[transition-state theory on rev-vdW-DF2//r2SCAN+rVV10] OH-terminated amorphous SiO₂ (4.1 OH nm⁻²), reaction [C2H3O2]* + Hf(OiPr)4 → OiPr* + [C2H3O2]Hf(OiPr)3 (Hf(OiPr)4 = tetraisopropoxohafnium) at a full inhibitor layer of acetic acid (bound by AcOH + OH* → C2H3O2* + H2O; 3.4 per nm²), less one molecule per cell,, supercell area 1.45 nm², p_gas = 10 Pa (remark: not checked against measurements; an unconfirmed saddle; one patch of a glass that a learned potential made; the slab has a lower form; with estimated vibrations): log10 k_fwd (k_fwd in s⁻¹, adsorbed reactant) at 250 °C = 4.1